Simulation summary

| Crystal | Symmetry | Functional | Atomic volume [Å^3/atom] |
|---|---|---|---|
| V₂NbTa₂C₅ | I4/mmm, tetragonal | PET-OMat-S (machine-learned potential) | 10.5 |